First-principles data

Compound & Case & Theory & Remark & Metastable ε(2-/-) − Ev [eV] \\
\hline
monoclinic hafnium dioxide & nearest-neighbor Al_Hf–Ba_Hf pair & r2SCAN & the host may rearrange around Al_Hf–Ba_Hf(-1) & 1.38 \\